V2MoGe2Si4 [C2], at 6 GPa; DFT (r2SCAN) (remark: doubtful: two programs disagree under PBEsol); Im(ñ) at 589 nm 2.412
Zn3NaKO4 [Cm], (001) plane strained biaxially by +0.75%; MACE-MPA-0 (machine-learned potential); ΔE vs. the undeformed cell 0.461 meV atom⁻¹; average in-plane stress (tensile positive) 0.693 GPa
PbNiLuLi [F-43m], (001) plane strained biaxially by +1%; DFT (r2SCAN) (remark: doubtful); effective mass of electrons 0.64 m₀
inverse Heusler GaFeTi2 [F-43m], [111] axis strained uniaxially by +1.2%; DFT (r2SCAN); unit-cell edge length a 6.044 Å; crystal density 6.659 g cm⁻³; average nearest-neighbor distance 2.603 Å; distance from iron to the closest atom in its first coordination shell 2.595 Å; largest Fe–ligand distance in the first coordination shell 2.685 Å; average Poisson strain -0.446 %
Au6NiPd [I4/mmm], (001) plane strained biaxially by -2%; DFT (r2SCAN); atomic volume 16.3 Å^3/atom
Bi2MgO4 [C2/m]; DFT-PBEsol; atomic volume 14.1 Å^3/atom
Ni3Pt4W2 [C2/m]; DFT (r2SCAN); atomic volume 13.7 Å^3/atom
AlCo3Mn2 [P-3m1]; PBEsol+DMFT; largest screened d-shell local moment in the paramagnetic phase 3.181 μ_B; largest equal-time local magnetic moment of any d shell 3.422 μ_B
TiNi4Al5 [P4/mmm], +2% biaxial strain in the (001) plane, other dimensions held; DFT (r2SCAN); N(E) within ~0.2 eV of EF 0.482 states/eV per atom; ΔE vs. the undeformed cell 10.26 meV atom⁻¹; average in-plane stress (tensile positive) 6.448 GPa
Ni3Co7 [C2/m]; DFT (r2SCAN); ΔEf -0.02 eV atom⁻¹
Nb2Sn3Se10 [C2/m]; r²SCAN+D3(BJ); crystal density 5.772 g cm⁻³; average nearest-neighbor distance 2.600 Å; unit-cell edge length a 33.84 Å; lattice constant b 3.717 Å; unit-cell edge length c 6.092 Å; β (conventional cell) 90.06 degrees
Zn2Rh4TiMg [I-4m2]; WC; N(E) within ~0.4 eV of EF 0.417 states/eV per atom
PdSiP2 [Ima2]; DFT (r2SCAN); ΔEf -0.24 eV atom⁻¹
Ir2CoNi13 [P4/mmm]; vdW-DF2 (remark: doubtful: it includes the strain energy of another functional's geometry); ΔEf 0.19 eV atom⁻¹
RuF2Br2 [Cmmm]; optB88-vdW (remark: not the ground state; without LO-TO splitting); highest Γ-point phonon frequency 608 cm^-1
Zn3Mg4O7 [R3m]; MACE-MPA-0+D3(BJ) (machine-learned potential) (remark: without LO-TO splitting); highest Γ-point phonon frequency 593 cm^-1